When CdCr2Se4 (Fd-3m) is measured, the density is 5.68 g/cm³ (spinel). Within r²SCAN+rVV10, spinel CdCr2Se4 (space group Fd-3m) is found to have a density of 5.67 g/cm³, an energy above competing phases of -27 meV/atom and a cohesive energy of 3.62 eV/atom.
Experimentally, Cu2ZnSiSe4 (Pmn21) has a density of 5.22 g/cm³ (orthorhombic wurtz-stannite, observed). Within r2SCAN meta-GGA, wurtzite-stannite copper zinc silicon selenide is found to have a density of 5.27 g/cm³, an energy above competing phases of 4 meV/atom and a cohesive energy of 3.49 eV/atom.
Within r2SCAN meta-GGA, rhombohedral HgGa$_{4}$As$_{4}$S (space group R3m) is found to have a density of 5.78 g/cm³, an energy above competing phases of 13 meV/atom and a cohesive energy of 3.05 eV/atom.
Within r²SCAN+rVV10, trigonal Ta$_{2}$NiS$_{4}$ (space group P$\bar{3}$m1) is found to have a density of 7.88 g/cm³, an energy above competing phases of 66 meV/atom, a cohesive energy of 5.89 eV/atom and a states at Fermi level of 0.18 per eV per atom.
When K3Bi (P63/mmc) is measured, the density is 2.98 g/cm³. Within r²SCAN+rVV10, hexagonal K3Bi (space group P63/mmc) is found to have a density of 3.07 g/cm³, an energy above competing phases of -108 meV/atom and a cohesive energy of 1.84 eV/atom.
Within r2SCAN meta-GGA, tetragonal Ba$_{3}$Ti$_{2}$O$_{7}$ (space group I4/mmm) is found to have a density of 6.01 g/cm³, an energy above competing phases of 7 meV/atom and a cohesive energy of 6.28 eV/atom.
Within r2SCAN meta-GGA, rhombohedral sodium yttrium sulfide (NaYS$_{2}$) (space group R$\bar{3}$m) is found to have a density of 3.24 g/cm³, an energy above competing phases of -164 meV/atom and a cohesive energy of 4.92 eV/atom.
Ni3InGa2 (space group P6/mmm) was studied in GGA-PBEsol, where its density equals 8.14 g/cm³, its energy above competing phases equals 14 meV/atom and its states at Fermi level equals 0.48 per eV per atom.
Within r2SCAN meta-GGA, orthorhombic Sr$_{3}$VO$_{6}$ (space group Cmc2$_{1}$) is found to have a density of 4.08 g/cm³, an energy above competing phases of 79 meV/atom and a cohesive energy of 5.58 eV/atom.
orthorhombic Cs$_{2}$PdBi$_{2}$ (space group Cmcm) was studied in r²SCAN+rVV10, where its density equals 6.58 g/cm³, its energy above competing phases equals -38 meV/atom and its cohesive energy equals 2.73 eV/atom.
cubic lithium tungsten oxide (Li$_{2}$WO$_{4}$) (space group Fd$\bar{3}$m) was studied in r²SCAN+U, where its density equals 5.76 g/cm³ and its energy above competing phases equals 20 meV/atom.
Within r2SCAN meta-GGA, Fe2Ir (space group I4/mmm) is found to have a density of 12.97 g/cm³, an energy above competing phases of 10 meV/atom, a cohesive energy of 5.65 eV/atom and a states at Fermi level of 0.50 per eV per atom.
BiAlSeCl4 (space group I-4) was studied in r²SCAN+rVV10, where its density equals 3.82 g/cm³, its energy above competing phases equals 5 meV/atom and its cohesive energy equals 3.44 eV/atom.
tetragonal CaTi$_{4}$O$_{9}$ (space group P4/n) was studied in r2SCAN meta-GGA, where its density equals 3.66 g/cm³, its energy above competing phases equals 114 meV/atom and its cohesive energy equals 6.57 eV/atom.
tetragonal LaCu$_{6}$Si$_{2}$ (space group P4/mmm) was studied in r2SCAN meta-GGA, where its density equals 7.28 g/cm³, its energy above competing phases equals 47 meV/atom, its cohesive energy equals 4.37 eV/atom and its states at Fermi level equals 0.37 per eV per atom.
cubic Y$_{6}$In$_{2}$N (space group Fm$\bar{3}$m) was studied in r2SCAN meta-GGA, where its density equals 5.62 g/cm³, its energy above competing phases equals 62 meV/atom, its cohesive energy equals 4.57 eV/atom and its states at Fermi level equals 0.81 per eV per atom.
cubic HfZrW$_{4}$ (space group F$\bar{4}$3m) was studied in r2SCAN meta-GGA, where its density equals 15.14 g/cm³, its energy above competing phases equals 0 meV/atom and its states at Fermi level equals 0.38 per eV per atom.
Within r2SCAN meta-GGA, BaTeO4 (space group Pbcn) is found to have a density of 5.30 g/cm³, an energy above competing phases of -44 meV/atom and a cohesive energy of 4.56 eV/atom.
Within r²SCAN+rVV10, hexagonal Lu$_{3}$InN$_{2}$ (space group P6$_{3}$/mmc) is found to have a density of 10.86 g/cm³, an energy above competing phases of 25 meV/atom, a cohesive energy of 5.92 eV/atom and a states at Fermi level of 0.29 per eV per atom.
tetragonal Ag$_{2}$BeSnTe$_{4}$ (space group I$\bar{4}$2m) was studied in r²SCAN+rVV10, where its density equals 5.95 g/cm³, its energy above competing phases equals 59 meV/atom and its cohesive energy equals 3.14 eV/atom.
Within r2SCAN meta-GGA, Ge2TeSe (space group P21/m) is found to have a density of 5.57 g/cm³, an energy above competing phases of 82 meV/atom and a cohesive energy of 3.21 eV/atom.
Experimentally, Ag3Al (Mn type (cP20), P4332) has a density of 8.7 g/cm³. cubic Ag$_{3}$Al (space group Fm$\bar{3}$m) was studied in r2SCAN meta-GGA, where its density equals 8.71 g/cm³, its energy above competing phases equals 51 meV/atom, its cohesive energy equals 3.06 eV/atom and its states at Fermi level equals 0.25 per eV per atom.
When FeAsTe (P21/c) is measured, the density is 7.98 g/cm³ (arsenopyrite type, 298 K, X-ray density). Within r2SCAN meta-GGA, arsenopyrite-type FeAsTe is found to have a density of 7.99 g/cm³, an energy above competing phases of -6 meV/atom and a cohesive energy of 3.38 eV/atom.
Within r2SCAN meta-GGA, orthorhombic MnFe$_{6}$Ge (space group Cmmm) is found to have a density of 8.02 g/cm³, an energy above competing phases of 90 meV/atom, a cohesive energy of 4.36 eV/atom and a states at Fermi level of 0.58 per eV per atom.
Y6Pt2C (space group C2/m) was studied in HSE06 hybrid DFT, where its density equals 6.99 g/cm³ and its energy above competing phases equals 50 meV/atom.
CaSn2O3 (space group Pnma) was studied in r²SCAN+rVV10, where its density equals 5.03 g/cm³, its energy above competing phases equals 114 meV/atom and its cohesive energy equals 4.98 eV/atom.
When SmCo9Si4 (I4/mcm) is measured, the density is 7.553 g/cm³ (Ce2Ni17Si9 type, powder, X-ray density, X-ray Rietveld refinement). samarium cobalt silicide (SmCo9Si4) (space group I4/mcm) was studied in r2SCAN meta-GGA, where its density equals 7.74 g/cm³, its energy above competing phases equals -2 meV/atom and its states at Fermi level equals 0.35 per eV per atom.
Within r²SCAN+rVV10, CdIn2GeN4 (space group I-42m) is found to have a density of 6.88 g/cm³, an energy above competing phases of 12 meV/atom and a cohesive energy of 3.88 eV/atom.
TiP-type zirconium monoarsenide was studied in r2SCAN meta-GGA, where its density equals 6.73 g/cm³, its energy above competing phases equals -221 meV/atom, its cohesive energy equals 5.60 eV/atom and its states at Fermi level equals 0.34 per eV per atom.
orthorhombic HfIrCu (space group Pnma) was studied in r2SCAN meta-GGA, where its density equals 14.88 g/cm³, its energy above competing phases equals 129 meV/atom, its cohesive energy equals 6.37 eV/atom and its states at Fermi level equals 0.45 per eV per atom.
Within r²SCAN+rVV10, In3SbSe2 (space group I4/mmm) is found to have a density of 6.73 g/cm³, an energy above competing phases of 64 meV/atom, a cohesive energy of 3.13 eV/atom and a states at Fermi level of 0.30 per eV per atom.
trigonal Mg$_{2}$Ni$_{2}$Ta$_{2}$O$_{9}$ (space group P$\bar{3}$c1) was studied in r²SCAN+U, where its density equals 6.97 g/cm³ and its energy above competing phases equals 20 meV/atom.